- β-Nb2C: DFT-LDA density of states within about 0.4 eV of the Fermi energy 0.506 states/eV per atom